Bi (space group Pmma), relaxed from Pmma; GGA-PBE (remark: doubtful); density of states within about 0.2 eV of the Fermi level 0.531 states/eV per atom
NiRu (space group R3̄m); GGA-PBE; density of states within about 0.2 eV of the Fermi level 1.400 states/eV per atom; mean Fermi velocity 3.528 10⁵ m/s
Ni4SiGe3 (space group Pm), -2.4% biaxial strain in the (100) plane; r2SCAN meta-GGA; density of states within about 0.2 eV of the Fermi level 0.263 states/eV per atom
rutile TaO₂ (space group P4₂/mnm); optB88-vdW+U; density of states within about 0.2 eV of the Fermi level 0.405 states/eV per atom
MnCoNi (space group P3m1), +3% isotropic strain within the (0001) plane; WC; density of states within about 0.2 eV of the Fermi level 1.508 states/eV per atom; mean Fermi velocity 2.554 10⁵ m/s; spin polarisation near the Fermi level 3.76 %; largest spin moment on one atom 0.867 μB
Ti₃MoSi₃Ge (space group Pm); r2SCAN meta-GGA; density of states within about 0.2 eV of the Fermi level 0.496 states/eV per atom
CoNi₃Si₂ (space group P3̄m1); GGA-PBE (remark: doubtful: the average over energy may be far from the value at the Fermi level itself, and can even change the other way); density of states within about 0.2 eV of the Fermi level 0.566 states/eV per atom
HfVS₄, sheet, +1.6% in-plane uniaxial strain perpendicular to the shortest lattice vector, other dimensions fixed; DFT-LDA; density of states within about 0.2 eV of the Fermi level 0.531 states/eV per atom; spin polarisation near the Fermi level 64.82 %; largest spin moment on one atom 0.835 μB
Sn₃Ge₂Si (space group Cm); GGA-PBEsol; density of states within about 0.2 eV of the Fermi level 0.069 states/eV per atom
CuGeO₂ (space group P4/nmm); r2SCAN meta-GGA; density of states within about 0.2 eV of the Fermi level 0.269 states/eV per atom
La₂ScV (space group Pmm2); DFT-LDA; density of states within about 0.2 eV of the Fermi level 1.308 states/eV per atom; mean Fermi velocity 2.131 10⁵ m/s; spin polarisation near the Fermi level -6.45 %; largest spin moment on one atom 1.813 μB
epsilon-Cu3Sn (space group Pmmn), +2.4% biaxial strain in the (001) plane; GGA-PBEsol; density of states within about 0.2 eV of the Fermi level 0.252 states/eV per atom; energy relative to the unstrained cell 6.704 meV/atom; mean in-plane stress, positive in tension 3.161 GPa
CrGeTe₂ (space group Pnnm); BLYP; density of states within about 0.2 eV of the Fermi level 0.247 states/eV per atom; spin polarisation near the Fermi level 99.09 %; largest spin moment on one atom 3.815 μB
Sn (space group I-43d); r2SCAN meta-GGA; density of states within about 0.2 eV of the Fermi level 0.562 states/eV per atom
AuZn₃ (space group R3̄m); SCAN; density of states within about 0.2 eV of the Fermi level 0.257 states/eV per atom
CoNiAl₂ (space group P2₁), external pressure of 3 GPa; optB88-vdW; density of states within about 0.2 eV of the Fermi level 0.735 states/eV per atom